Simulation summary

We ran r2SCAN meta-GGA on an O atom (bonded to 1 In, 1 Ga and 1 Zn; 3.80 Å from the defect) at an O vacancy holding one H (charge +1; as H on metal; the missing O was bonded to 2 In and 2 Zn; nearest metals Zn at 1.9 Å, In at 2.0 Å, In at 2.4 Å, Zn at 2.5 Å and Zn at 3.8 Å) in InGaZnO4 in the amorphous phase (remark: such values missed their lab check; a learned potential made the glass) and found that its oxygen-17 quadrupolar coupling C_Q is 4.92 MHz and its quadrupolar asymmetry parameter ηQ is 0.49.